Computed values

Mg2CdSe3 in Cc, Cd on Se's site, site 4a at 0.37 0.09 0.12, in the growth that favours it most by r²SCAN+rVV10 with HSE06 band edges -> E<sub>f</sub>(q = -2, E<sub>F</sub> = E<sub>VBM</sub>) 9.67 eV
Ba6SnNb4O18 in R-3m, (10-17) surface, ending in BaO over O and Ba, from the bulk band edges by DFT-HSE06 -> IP 5.97 eV